r2SCAN+rVV10 run on one Ru atom on free-standing monolayer GaSe with one Se vacancy in the upper face (remark: not checked against measurements; the highest hop lies on one face, not in the crossing; assumes that the spin changes freely; leaving the opening costs more) finished: barrier to pass through the sheet from its deepest site = 5.35 eV
transition-state theory on ωB97M-V//r2SCAN+rVV10 with a CCSD(T) cluster correction run on H-passivated Si₀.₇₅Ge₀.₂₅(001)-(2×1) strained to the Si lattice constant (−1.0%), reaction H* + H* → H2(g) (recombinative desorption) at the two atoms of one dimer (Ge-H and Ge-H), 2.36 nm² simulation cell (remark: r2SCAN+rVV10 missed its lab check on barriers; one random arrangement of the alloy) finished: log10 of the rate constant of crossing the barrier in s⁻¹ (400 °C) = -4.7, log10 of the rate constant of crossing the barrier in s⁻¹ (600 °C) = -0.5, log10 of the rate constant of crossing the barrier in s⁻¹ (800 °C) = 2.2, log10 of the rate constant of crossing the barrier in s⁻¹ (1000 °C) = 4.0